Crystal  Space group  Functional  Cohesive energy density (CED) by auxiliary-field QMC [eV/Å³]
AlGa2N3  #36  derived from r²SCAN and from AFQMC on cohesion (with the RPA's size correction)  0.454
thortveitite-type Sc2Si2O7  -  derived from r²SCAN and from AFQMC on cohesion (with the RPA's size correction)  0.5925
Ca4LiB3N6  #229  derived from r²SCAN and from AFQMC on cohesion (with the RPA's size correction)  0.4186
ordered Mg0.75Zn0.25S  #215  derived from r²SCAN and from AFQMC on cohesion (with the RPA's size correction)  0.1727
AlSiCN  #31  derived from r²SCAN and from AFQMC on cohesion (with the RPA's size correction)  0.5883
Al3BN4  #8  derived from r²SCAN and from AFQMC on cohesion (with the RPA's size correction)  0.6283
LiCN  #62  derived from r²SCAN and from AFQMC on cohesion (with the RPA's size correction)  0.2909
ZnLiPS4  #82  derived from r²SCAN and from AFQMC on cohesion (with the RPA's size correction)  0.1622
CaNaP  #216  derived from r²SCAN and from AFQMC on cohesion (with the RPA's size correction)  0.12
Zn2SrO3  #71  derived from r²SCAN and from AFQMC on cohesion (with the RPA's size correction)  0.3436
ZrSiO4  #141  derived from r²SCAN and from AFQMC on cohesion (with the RPA's size correction)  0.6504
LiBeP  P4/nmm  derived from r²SCAN and from AFQMC on cohesion (with the RPA's size correction)  0.2744
SrAg2S2  P-3m1  derived from r²SCAN and from AFQMC on cohesion (with the RPA's size correction)  0.166
ZnMg2P2  #156  derived from r²SCAN and from AFQMC on cohesion (with the RPA's size correction)  0.161
half-Heusler LiMgP  F-43m  derived from r²SCAN and from AFQMC on cohesion (with the RPA's size correction)  0.1762
ordered Ga0.5Al0.5N  #156  derived from r²SCAN and from AFQMC on cohesion (with the RPA's size correction)  0.4778